Simulation summary

Compound, System, Method, Remark, "E_top − E_top(clean surface) for the proposed reaction path, both vs. gas phase [eV]"
decomposition of Al(CH₃)₂Cl* to Al(CH₃)₂* + Cl* on Al/Ir-terminated IrAl(110) preloaded with 7.8 Cl/nm², slab cell with a surface area of 1.02 nm², optB88-vdW//rev-vdW-DF2, "the same calculation in rev-vdW-DF2 missed its lab check on clean surfaces' barriers; the layer rearranges into a higher form than its reference, and a lower one may exist; no saddle was found on the path; the clean surface's value is doubtful", 3.49
surface reaction Co(CO)₃(NO)(a) → Co(CO)₂(NO)(a) + CO(a) on Si-terminated CoSi₂(111) with Co preadsorbed at 5.4 atoms nm⁻², slab cell with a surface area of 1.12 nm², RPBE//rev-vdW-DF2, no saddle was found on the path; it binds differently on the clean surface; the clean surface's value is doubtful, -2.37